{"formula": "ScBiSb₂Se₆", "case": "substitutional manganese impurity at the scandium site in a sheet, substitution level 1/4", "xc": "HSE06", "remark": "doubtful", "IP [eV]": 6.24}
{"formula": "orthorhombic ZnSb", "sg": "Pbca", "case": "(010) surface, 3.9 Å film", "xc": "LDA", "IP [eV]": 4.74}
{"formula": "InAl2P3", "sg": "P3m1", "case": "(11-20) surface, 4.0 Å film", "xc": "PBE", "IP [eV]": 5.86}
{"formula": "cubic Cs₃AlF₆(110)", "case": "6.5 Å thick film", "xc": "r2SCAN", "IP [eV]": 6.57}
{"formula": "ordered Ge₀.₅Si₀.₅O₂(001)", "sg": "P2₁", "case": "7.0 Å thick film", "xc": "PBEsol", "IP [eV]": 8.05}
{"formula": "In₂AlSb₂As(112̄0)", "sg": "P3m1", "case": "8.9 Å thick film", "xc": "PBE", "IP [eV]": 4.73}
{"formula": "WSeTe", "case": "2D form", "xc": "r2SCAN", "IP [eV]": 4.99}
{"formula": "ordered PbSe₀.₈Te₀.₂(110)", "sg": "C2/m", "case": "8.2 Å thick film", "xc": "HSE06", "IP [eV]": 4.94}
{"formula": "hexagonal CdTe(112̄0)", "case": "9.2 Å thick film", "xc": "PBEsol", "IP [eV]": 5.41, "experimental value": "CdTe (F-43m): ionisation energy 5.7 eV"}
{"formula": "r-BN", "sg": "R3m", "case": "2D form, number of layers: 2", "xc": "vdW-DF-cx", "remark": "doubtful", "IP [eV]": 5.88}
{"formula": "β-GaSe", "sg": "P63/mmc", "case": "sheet, 3 layers", "xc": "LDA", "IP [eV]": 5.53, "experimental value": "GaSe (phase not stated): ionisation energy 5.4 eV"}
{"formula": "rock salt CsI(001)", "case": "11.5 Å thick film", "xc": "PBEsol", "IP [eV]": 5.47, "experimental value": "CsI (Pm-3m): ionisation energy 6.4 eV (photoemission threshold)"}
{"formula": "chalcostibite CuSbS₂(100)", "sg": "Pnma", "case": "9.2 Å thick film", "xc": "PBE", "IP [eV]": 4.52, "experimental value": "CuSbS2 (Pnma): ionisation energy 4.98 eV (thermally treated, after in vacuo surface cleaning, residual Na and oxide, XPS)"}
{"formula": "thorium titanium oxide ThTi₂O₆", "sg": "C2/m", "case": "(010) facet, 3.8 Å thick film", "xc": "PBEsol", "IP [eV]": 7.02}
{"formula": "Ba3Sc2O6", "sg": "I4/mmm", "case": "(101) surface, 12.1 Å film", "xc": "PBEsol", "IP [eV]": 4.28}
{"formula": "ordered MoTe₀.₅S₁.₅", "sg": "Cm", "case": "2D form, number of layers: 2", "xc": "PBE+D3(BJ)", "remark": "doubtful", "IP [eV]": 4.11}